Simulation summary

Crystal  Space group  Case  Functional  Density of electronic states g(E) within roughly 0.4 eV on either side of the Fermi level [states/eV per atom]
Sr2ZrTaO6  P-1  neutral V(O) center (site 3 of 3), 30-atom host supercell  GGA-PBEsol  0.281
TaSn2  P3212  Pb substituting for Sn, 1 in 18  r²SCAN  0.404